Q: What does r2SCAN+rVV10 give for Al₂₄Hf₁₈.₁O₂₈.₉N₂₈.₉ glass (remark: a learned potential made the glass)?
A: The minimum thermal conductivity at 300 K (Cahill-Pohl model) is 1.1 W/mK, the Cahill-Pohl minimum thermal conductivity at high temperature is 1.3 W/mK, the speed of sound (longitudinal) is 5.94 km s⁻¹ and the transverse speed of sound is 3.23 km s⁻¹.

Task: estimate the r2SCAN+rVV10 result for amorphous Ta54Si30Al8La8 oxide (remark: a learned potential made the glass).
Answer: minimum thermal conductivity at 300 K (Cahill-Pohl model) 0.78 W/mK, Cahill-Pohl minimum thermal conductivity at high temperature 0.84 W/mK, speed of sound (longitudinal) 4.19 km s⁻¹ and transverse speed of sound 2.39 km s⁻¹

Task: estimate the r2SCAN+rVV10 result for amorphous Si91Sr9 oxide (remark: a learned potential made the glass).
Answer: minimum thermal conductivity at 300 K (Cahill-Pohl model) 0.99 W/mK, Cahill-Pohl minimum thermal conductivity at high temperature 1.1 W/mK, speed of sound (longitudinal) 5.51 km s⁻¹ and transverse speed of sound 3.29 km s⁻¹

Q: What does r2SCAN+rVV10 give for amorphous Ge44In11Se26Te19 (remark: a learned potential made the glass; its conductivities tend to be high)?
A: The minimum thermal conductivity at 300 K (Cahill-Pohl model) is 0.37 W/mK, the Cahill-Pohl minimum thermal conductivity at high temperature is 0.38 W/mK, the speed of sound (longitudinal) is 2.96 km s⁻¹ and the transverse speed of sound is 1.62 km s⁻¹.